monoclinic KCuPO4·H2O (P2_1/c) by r²SCAN+U => minimum H–O interatomic distance 0.98 Å, minimum P–O interatomic distance 1.51 Å, minimum Cu–O interatomic distance 1.92 Å, minimum K–O interatomic distance 2.68 Å
tetragonal ordered Sr4As2.5P0.5 (I-4) by r²SCAN+rVV10 => minimum Sr–P interatomic distance 3.08 Å, minimum Sr–As interatomic distance 3.12 Å
hexagonal La2Al3Ge (P-6m2) by r²SCAN => distance between nearest aluminum atoms 2.52 Å, minimum Al–Ge interatomic distance 2.52 Å, minimum La–Al interatomic distance 3.37 Å
tetragonal GdBiCu2O2Se2 (P4mm) by r²SCAN => minimum Bi–O interatomic distance 2.30 Å, minimum Gd–O interatomic distance 2.30 Å, minimum Cu–Se interatomic distance 2.48 Å